First-principles data

Mg₄STe₃ [R3m, No. 160] by PBEsol => energy of formation -0.9 eV per atom
Ba₄PIBr₄ [Cm, No. 8] by PBEsol => energy of formation -2.0 eV per atom
SrAg₂Se₂ (strontium silver selenide) [I4/mmm, No. 139] by PET-OMat-S (machine-learned potential) => energy of formation -0.8 eV per atom
V₂Pd intermetallic [P4/nmm, No. 129] by PET-OMAD-S (machine-learned potential) => energy of formation -0.2 eV per atom